{"compound": "Ga2S2Te", "space_group": "No. 109", "system": "(100) surface, 10.8 Å slab", "method": "PBE+D3(BJ)", "remark": "doubtful: it includes the strain energy of another functional's geometry", "surface energy γ [J/m²]": 0.86}